compound	space group	case	method	result
CuGeSiP3	Cm	Cm order with 57% unlike pairs	PET-MAD-S 1.6 (machine-learned potential)	polycrystalline transverse sound velocity 3.310 km s⁻¹; Debye temperature derived from elastic moduli 415.2 K
Y2Zr2Se7	C2/m, No. 12	-	MACE-MPA-0 (machine-learned potential)	lowest q = 0 optical phonon frequency ν_opt (minus sign if imaginary) 15.50 cm⁻¹